Within r2SCAN, Ti₄CuZnC₂ (space group P-6m2, hexagonal) is found to have a ρ × λ (worst axis) of 61.3 ×10⁻¹⁶ Ω m² and a current spin polarisation P of 13 %.
Within r2SCAN, Ca₂Ni₄RuGe₃ (space group P-4m2, tetragonal) is found to have a ρ × λ (worst axis) of 77.7 ×10⁻¹⁶ Ω m².
Co₃Te₈ (space group R-3, rhombohedral) was studied in r2SCAN, where its ρ × λ (worst axis) equals 92.0 ×10⁻¹⁶ Ω m² and its current spin polarisation P equals 89 %.
Within r2SCAN, La4Ru2Au (space group Cc) is found to have a ρ × λ (worst axis) of 48.0 ×10⁻¹⁶ Ω m².
Within r2SCAN, Sc2Se (space group C2/m) is found to have a ρ × λ (worst axis) of 45.0 ×10⁻¹⁶ Ω m².
Within r2SCAN+rVV10, CoNb3Te8 (space group P-6m2) is found to have a ρ × λ (worst axis) of 365 ×10⁻¹⁶ Ω m² and a current spin polarisation P of -1 %.
TaNbRhPt (space group Pmmm, orthorhombic) was studied in r2SCAN, where its ρ × λ (worst axis) equals 7.64 ×10⁻¹⁶ Ω m².
Sc₄GaCSb (space group Cmcm, orthorhombic) was studied in r2SCAN, where its ρ × λ (worst axis) equals 213 ×10⁻¹⁶ Ω m².
Within r2SCAN, Hf3Rh2Au3 (space group P-62m) is found to have a ρ × λ (worst axis) of 20.2 ×10⁻¹⁶ Ω m².
LaScCo₄B₄ (space group P4/mmm, tetragonal) was studied in r2SCAN, where its ρ × λ (worst axis) equals 23.0 ×10⁻¹⁶ Ω m².
Ti₅NbBi₂ (space group I4/mmm, tetragonal) was studied in r2SCAN, where its ρ × λ (worst axis) equals 27.9 ×10⁻¹⁶ Ω m².
Fe₂IrPd₂Pt₂ (space group C2/m, monoclinic) was studied in r2SCAN, where its ρ × λ (worst axis) equals 15.9 ×10⁻¹⁶ Ω m² and its current spin polarisation P equals 39 %.